Q: What does SCAN give for monoclinic W3MoGe3Si5 (Cm, monoclinic) (+1.6% axial strain in the [001] direction)?
A: The electronic density of states near the Fermi level (within about 0.4 eV) is 0.137 states/eV per atom.

Q: What does PBE give for orthorhombic Ti2NbCN2 (Amm2, orthorhombic)?
A: The electronic density of states near the Fermi level (within about 0.4 eV) is 0.383 states/eV per atom.

Task: estimate the r²SCAN result for orthorhombic vanadium hafnium niobium oxide (VHf2NbO8) (Cmm2, orthorhombic) (remark: doubtful).
Answer: electronic density of states near the Fermi level (within about 0.4 eV) 0.262 states/eV per atom and spin polarisation in the vicinity of the Fermi level 99.89 %

Task: estimate the r²SCAN result for Si3C (P3m1).
Answer: electronic density of states near the Fermi level (within about 0.4 eV) 0.187 states/eV per atom